Simulation summary

compound & system & method & remark & RA product [fΩ m²] & mean electron reflection probability [%] & Landauer conductance per unit area [×10¹⁵ S/m²] \\
\hline
Cu/TiN/Cu sandwich with fcc (111) metal and a 7-plane, N-terminated B1 TiN(111) interlayer & lowest layer named first, shared in-plane supercell holding 13:9:13 surface cells, peak strain 1%, angle between close-packed rows across the lower interface 14°, across the upper 14°, metal on the two sides in twinned orientations & r²SCAN + Landauer transport & this method missed its lab check on sharp joins of pure metals; an idealized interface & 2.62 & 74.5 & 0.2841 \\